Computed values

compound; system; theory; remark; result
gas-phase reaction HfCp2Cl2 + HOSiH2OSiH2OH → Hf(OSiH2OSiH2OH)Cp2Cl + HCl; "second reactant: a molecular model of a pair of neighbouring silanols; surface modeled: silica"; transition-state theory with Eckart tunneling on PW6B95-D3(BJ)//ωB97X-D3(BJ); "not checked against measurements; a proton relay through the neighboring OH wasn't searched, and can be far lower; a lower saddle may exist; overstated, as the saddle lies below the reactants"; "log₁₀ of the second-order rate constant (cm³ molecule⁻¹ s⁻¹) in the infinite-pressure limit at 100 °C -15.8; log₁₀ of the second-order rate constant (cm³ molecule⁻¹ s⁻¹) in the infinite-pressure limit at 200 °C -16.2; log₁₀ of the second-order rate constant (cm³ molecule⁻¹ s⁻¹) in the infinite-pressure limit at 300 °C -16.4; log₁₀ of the second-order rate constant (cm³ molecule⁻¹ s⁻¹) in the infinite-pressure limit at 400 °C -16.6"
gas-phase reaction WCl5 + cyclo[OSiH2OSiH2] → W(OSiH2OSiH2Cl)Cl4; "second reactant: a molecular model of a siloxane ring of two Si; surface modeled: silica"; transition-state theory with Eckart tunneling on r2SCAN-D4//ωB97X-D3(BJ); "not checked against measurements; overstated, as the saddle lies below the reactants; strong spin-orbit coupling is left out"; "log₁₀ of the second-order rate constant (cm³ molecule⁻¹ s⁻¹) in the infinite-pressure limit at 100 °C -9.6; log₁₀ of the second-order rate constant (cm³ molecule⁻¹ s⁻¹) in the infinite-pressure limit at 200 °C -9.8; log₁₀ of the second-order rate constant (cm³ molecule⁻¹ s⁻¹) in the infinite-pressure limit at 300 °C -10.3; log₁₀ of the second-order rate constant (cm³ molecule⁻¹ s⁻¹) in the infinite-pressure limit at 400 °C -10.9"
the gas-phase abstraction Pt(CH3)2(cod) + H → Pt(CH2)(CH3)(cod) + H2; cod: 1,5-cyclooctadiene; transition-state theory with Eckart tunneling on r2SCAN-D4//ωB97X-D3(BJ); not checked against measurements; "log₁₀ of the second-order rate constant (cm³ molecule⁻¹ s⁻¹) in the infinite-pressure limit at 100 °C -10.3; log₁₀ of the second-order rate constant (cm³ molecule⁻¹ s⁻¹) in the infinite-pressure limit at 200 °C -10.3; log₁₀ of the second-order rate constant (cm³ molecule⁻¹ s⁻¹) in the infinite-pressure limit at 300 °C -10.3; log₁₀ of the second-order rate constant (cm³ molecule⁻¹ s⁻¹) in the infinite-pressure limit at 400 °C -10.3"
gas-phase protolysis MoO2Br2 + (CH3)3CNH2 → MoO2((CH3)3CNH)Br + HBr; -; transition-state theory with Eckart tunneling on r2SCAN-D4//ωB97X-D3(BJ); the same calculation in ωB97M-V missed its lab check on rates; "log₁₀ of the second-order rate constant (cm³ molecule⁻¹ s⁻¹) in the infinite-pressure limit at 100 °C -19.1; log₁₀ of the second-order rate constant (cm³ molecule⁻¹ s⁻¹) in the infinite-pressure limit at 200 °C -18.4; log₁₀ of the second-order rate constant (cm³ molecule⁻¹ s⁻¹) in the infinite-pressure limit at 300 °C -17.9; log₁₀ of the second-order rate constant (cm³ molecule⁻¹ s⁻¹) in the infinite-pressure limit at 400 °C -17.5"
gas-phase reaction HfCl4 + SiH(OSiH3)3 → HfHCl3 + SiCl(OSiH3)3; "second reactant: a molecular model of a hydride; surface modeled: silica"; transition-state theory with Eckart tunneling on PBE0-D3(BJ)//ωB97X-D3(BJ); "not checked against measurements; another of the model's groups binds in the highest saddle, which may lie too low"; "log₁₀ of the second-order rate constant (cm³ molecule⁻¹ s⁻¹) in the infinite-pressure limit at 100 °C -24.3; log₁₀ of the second-order rate constant (cm³ molecule⁻¹ s⁻¹) in the infinite-pressure limit at 200 °C -22.5; log₁₀ of the second-order rate constant (cm³ molecule⁻¹ s⁻¹) in the infinite-pressure limit at 300 °C -21.3; log₁₀ of the second-order rate constant (cm³ molecule⁻¹ s⁻¹) in the infinite-pressure limit at 400 °C -20.5"
the gas-phase reaction HfCp2Cl2 + cyclo[OSiH2OSiH2OSiH2] → Hf(OSiH2OSiH2OSiH2Cl)Cp2Cl; "second reactant: a molecular model of a siloxane ring of three Si; surface modeled: silica"; transition-state theory with Eckart tunneling on PBE0-D3(BJ)//ωB97X-D3(BJ); not checked against measurements; "log₁₀ of the second-order rate constant (cm³ molecule⁻¹ s⁻¹) in the infinite-pressure limit at 100 °C -29.4; log₁₀ of the second-order rate constant (cm³ molecule⁻¹ s⁻¹) in the infinite-pressure limit at 200 °C -26.6; log₁₀ of the second-order rate constant (cm³ molecule⁻¹ s⁻¹) in the infinite-pressure limit at 300 °C -24.7; log₁₀ of the second-order rate constant (cm³ molecule⁻¹ s⁻¹) in the infinite-pressure limit at 400 °C -23.4"
silylation channel of the gas-phase ZrF4 + Si2H6 reaction leading to Zr(SiH3)F3 + SiH3F; -; transition-state theory with Eckart tunneling on PBE0-D3(BJ)//ωB97X-D3(BJ); not checked against measurements; "log₁₀ of the second-order rate constant (cm³ molecule⁻¹ s⁻¹) in the infinite-pressure limit at 100 °C -33.0; log₁₀ of the second-order rate constant (cm³ molecule⁻¹ s⁻¹) in the infinite-pressure limit at 200 °C -29.0; log₁₀ of the second-order rate constant (cm³ molecule⁻¹ s⁻¹) in the infinite-pressure limit at 300 °C -26.3; log₁₀ of the second-order rate constant (cm³ molecule⁻¹ s⁻¹) in the infinite-pressure limit at 400 °C -24.4"
gas-phase reaction HfCp2Cl2 + HOSiH2OSiH2OH → Hf(OSiH2OSiH2OH)CpCl2 + CpH; "second reactant: a molecular model of a pair of neighbouring silanols; surface modeled: silica"; transition-state theory with Eckart tunneling on r2SCAN-D4//ωB97X-D3(BJ); "not checked against measurements; a proton relay through the neighboring OH wasn't searched, and can be far lower"; "log₁₀ of the second-order rate constant (cm³ molecule⁻¹ s⁻¹) in the infinite-pressure limit at 100 °C -20.1; log₁₀ of the second-order rate constant (cm³ molecule⁻¹ s⁻¹) in the infinite-pressure limit at 200 °C -19.5; log₁₀ of the second-order rate constant (cm³ molecule⁻¹ s⁻¹) in the infinite-pressure limit at 300 °C -19.0; log₁₀ of the second-order rate constant (cm³ molecule⁻¹ s⁻¹) in the infinite-pressure limit at 400 °C -18.7"
GeCl4 + Al(CH3)3 → GeCl3CH3 + Al(CH3)2Cl (gas-phase ligand exchange); -; transition-state theory with Eckart tunneling on CCSD(T)//ωB97X-D3(BJ); "not checked against measurements; its basis overbinds saddles with such heavy atoms, so the barrier is probably too low"; "log₁₀ of the second-order rate constant (cm³ molecule⁻¹ s⁻¹) in the infinite-pressure limit at 100 °C -23.1; log₁₀ of the second-order rate constant (cm³ molecule⁻¹ s⁻¹) in the infinite-pressure limit at 200 °C -21.4; log₁₀ of the second-order rate constant (cm³ molecule⁻¹ s⁻¹) in the infinite-pressure limit at 300 °C -20.2; log₁₀ of the second-order rate constant (cm³ molecule⁻¹ s⁻¹) in the infinite-pressure limit at 400 °C -19.3"
gas-phase ligand exchange Ti(N(CH3)2)4 + Si2H6 → TiH(N(CH3)2)3 + CH3N(CH3)SiH2SiH3; -; transition-state theory with Eckart tunneling on ωB97M-V//ωB97X-D3(BJ); not checked against measurements; "log₁₀ of the second-order rate constant (cm³ molecule⁻¹ s⁻¹) in the infinite-pressure limit at 100 °C -22.5; log₁₀ of the second-order rate constant (cm³ molecule⁻¹ s⁻¹) in the infinite-pressure limit at 200 °C -21.0; log₁₀ of the second-order rate constant (cm³ molecule⁻¹ s⁻¹) in the infinite-pressure limit at 300 °C -20.0; log₁₀ of the second-order rate constant (cm³ molecule⁻¹ s⁻¹) in the infinite-pressure limit at 400 °C -19.3"
bimolecular gas-phase abstraction step H + Ga(C2H5)3 → Ga(CH3CH)(C2H5)2 + H2; -; transition-state theory with Eckart tunneling on PBE0-D3(BJ)//ωB97X-D3(BJ); -; "log₁₀ of the second-order rate constant (cm³ molecule⁻¹ s⁻¹) in the infinite-pressure limit at 100 °C -11.3; log₁₀ of the second-order rate constant (cm³ molecule⁻¹ s⁻¹) in the infinite-pressure limit at 200 °C -11.0; log₁₀ of the second-order rate constant (cm³ molecule⁻¹ s⁻¹) in the infinite-pressure limit at 300 °C -10.8; log₁₀ of the second-order rate constant (cm³ molecule⁻¹ s⁻¹) in the infinite-pressure limit at 400 °C -10.7"
the gas-phase addition MoO2I2 + HCHO → Mo(HCOO)(OH)I2; -; transition-state theory with Eckart tunneling on PBE0-D3(BJ)//ωB97X-D3(BJ); "not checked against measurements; needs a change of spin, so may be far slower; may be far slower at low pressure; a path in another spin may be far faster"; "log10 k (k in cm³ molecule⁻¹ s⁻¹, 100 °C, singlet path, high-pressure limit) -40.8; log10 k (k in cm³ molecule⁻¹ s⁻¹, 200 °C, singlet path, high-pressure limit) -35.9; log10 k (k in cm³ molecule⁻¹ s⁻¹, 300 °C, singlet path, high-pressure limit) -32.5; log10 k (k in cm³ molecule⁻¹ s⁻¹, 400 °C, singlet path, high-pressure limit) -30.0"
gas-phase abstraction Cu(iPr-amd) + CH3 → Cu(CH3CH(CH3)NC(CH3)NC(CH3)CH3) + CH4; iPr-amd: N,N'-diisopropylacetamidinate; transition-state theory with Eckart tunneling on ωB97M-V//ωB97X-D3(BJ); "not checked against measurements; overstated, as the saddle lies below the reactants"; "log₁₀ of the second-order rate constant (cm³ molecule⁻¹ s⁻¹) in the infinite-pressure limit at 100 °C -10.3; log₁₀ of the second-order rate constant (cm³ molecule⁻¹ s⁻¹) in the infinite-pressure limit at 200 °C -10.9; log₁₀ of the second-order rate constant (cm³ molecule⁻¹ s⁻¹) in the infinite-pressure limit at 300 °C -11.3; log₁₀ of the second-order rate constant (cm³ molecule⁻¹ s⁻¹) in the infinite-pressure limit at 400 °C -11.5"
the gas-phase reaction CH3C(O)OH + cyclo[NHSiH2NHSiH2] → CH3C(O)OSiH2NHSiH2NH2; "second reactant: a molecular model of a silazane ring of two Si; surface modeled: silicon nitride"; transition-state theory with Eckart tunneling on r2SCAN-D4//ωB97X-D3(BJ); "not checked against measurements; a structure keeps a stray imaginary mode; overstated, as the saddle lies below the reactants"; "log₁₀ of the second-order rate constant (cm³ molecule⁻¹ s⁻¹) in the infinite-pressure limit at 100 °C -10.1; log₁₀ of the second-order rate constant (cm³ molecule⁻¹ s⁻¹) in the infinite-pressure limit at 200 °C -11.0; log₁₀ of the second-order rate constant (cm³ molecule⁻¹ s⁻¹) in the infinite-pressure limit at 300 °C -11.7; log₁₀ of the second-order rate constant (cm³ molecule⁻¹ s⁻¹) in the infinite-pressure limit at 400 °C -12.1"
gas-phase protolysis RuCp2 + HCl → RuCpCl + CpH; -; transition-state theory with Eckart tunneling on PW6B95-D3(BJ)//ωB97X-D3(BJ); the same calculation in ωB97M-V missed its lab check on rates; "log₁₀ of the second-order rate constant (cm³ molecule⁻¹ s⁻¹) in the infinite-pressure limit at 100 °C -33.5; log₁₀ of the second-order rate constant (cm³ molecule⁻¹ s⁻¹) in the infinite-pressure limit at 200 °C -29.0; log₁₀ of the second-order rate constant (cm³ molecule⁻¹ s⁻¹) in the infinite-pressure limit at 300 °C -26.1; log₁₀ of the second-order rate constant (cm³ molecule⁻¹ s⁻¹) in the infinite-pressure limit at 400 °C -24.0"
gas-phase oxidative-addition pathway from IrCl(CO)2 + NH3 to IrH(NH2)Cl(CO)2; -; transition-state theory with Eckart tunneling on r2SCAN-D4//ωB97X-D3(BJ); "the same calculation in ωB97M-V missed its lab check on rates; may be far slower at low pressure; the pair may be trapped as a complex"; "log₁₀ of the second-order rate constant (cm³ molecule⁻¹ s⁻¹) in the infinite-pressure limit at 100 °C -14.3; log₁₀ of the second-order rate constant (cm³ molecule⁻¹ s⁻¹) in the infinite-pressure limit at 200 °C -14.2; log₁₀ of the second-order rate constant (cm³ molecule⁻¹ s⁻¹) in the infinite-pressure limit at 300 °C -14.1; log₁₀ of the second-order rate constant (cm³ molecule⁻¹ s⁻¹) in the infinite-pressure limit at 400 °C -13.9"